DFT results

compound & symmetry & case & method & remark & result \\
\hline
ZrCuPb$_2$ & P4/nmm, tetragonal & - & PBEsol & - & lowest zone-centre optic mode frequency (negative when imaginary) 30.08 1/cm \\
HfCrCN & P3m1, trigonal & lattice fixed to that of HfMoCN & PBEsol & doubtful & calculated energy gap 0.0 eV \\
Os2Se3Te & P3m1 & - & PBE+D3(BJ) & - & volume per atom 21 Å^3/atom \\
HfSiC$_2$ & R3m, rhombohedral & -1% biaxial strain parallel to (0001) & PBEsol & - & E$_{strain}$ 2.867 meV atom⁻¹; mean in-plane normal stress in the tension-positive convention -3.551 GPa \\
Ga$_2$Al$_2$PSb$_3$ & Pm, monoclinic & +1.5% biaxial strain parallel to (001) & MACE-MPA-0+D3(BJ) (machine-learned potential) & - & volume per atom 27 Å^3/atom \\
Nb$_3$S$_5$Se & - & isolated sheet & PBE & - & calculated energy gap 0.0 eV \\
Cs$_2$LiGaCl$_6$ & Fm-3m, cubic & - & PBEsol & - & crystallographic density D$_x$ 3.656 g/cm^3; mean nearest-neighbour distance 2.645 Å; unit cell dimension a 10.03 Å; average Li-site bond length (6 nearest neighbors) 2.624 Å \\
ordered Hf$_{0.75}$Zr$_{0.25}$O$_2$ & Pmm2, orthorhombic & +3% strain along [010], no Poisson relaxation & PBE & - & calculated energy gap 4.2 eV \\
BiNiO3 & R3c & - & PBE & - & unit cell dimension a 5.510 Å; c 13.42 Å; crystallographic density D$_x$ 8.914 g/cm^3; mean nearest-neighbour distance 2.049 Å; distance from nickel to the closest atom in its first coordination shell 1.971 Å; maximum distance from Ni to its first-shell neighbors 2.004 Å \\
InAl2As2P & P3m1 & - & PBEsol & - & volume per atom 24 Å^3/atom \\
MoS2 & - & sheet, +4.5% biaxial strain in its plane & REBO (force field) & - & E$_{strain}$ 67.55 meV atom⁻¹; average in-plane stress (tensile positive) 7.612 N/m \\
glaserite K$_3$NaS$_2$O$_8$ & - & under biaxial strain of +2.4% in the (10-10) plane, other dimensions fixed & PBE0@PBE & - & calculated direct gap E$_g$,dir 8.022 eV \\